Si-doped Ge (Fd-3m, 6.8×10²⁰ cm⁻³, 1.56 at.% substitutional Si), non-SOC calculation, ordered array of neutral impurities, host at its undoped r2SCAN lattice constants, conduction band edge defined at L / TASK on r2SCAN geometries (remark: not checked against measurements) / dopant scattering strength for electrons 0.02 eV from the band edge at scattering vector 0.96 Å⁻¹, as rms matrix element times cell volume 23 eV Å³
P63mc phase of ZnO incorporating 1.2×10²¹ Lu atoms per cm³ in place of 2.78% of its Zn atoms, without spin-orbit coupling, periodic arrangement of neutral dopant atoms, undoped bulk r2SCAN cell dimensions / DFT-r2SCAN (remark: not checked against measurements) / dopant scattering strength for electrons 1.05 eV from the band edge at scattering vector 0.60 Å⁻¹, as rms matrix element times cell volume 21 eV Å³